compound  case  theory  remark  result
Bi in fcc Cu at the Σ = 11 symmetric tilt boundary, GB plane (113), rotation axis [1-10]  1 solute atom per 0.85 nm²  r2SCAN  only its sign was checked against measurements  Rice-Wang strengthening energy per solute atom (positive = strengthening, negative = embrittling), solute in its most stable site on either fracture surface -2.52 eV; segregation-induced change in ideal work of fracture per unit area, solute at its most stable site on either fracture surface -0.48 J m-2
B at the Σ13 (431)[-111] symmetric tilt grain boundary in bcc Mo  one solute atom per 1.01 nm²  PBEsol  only its sign in r2SCAN was checked against measurements  solute-induced change in the work of separation per solute atom in the Rice-Wang model, solute staying where cleavage leaves it (negative = embrittling) 0.64 eV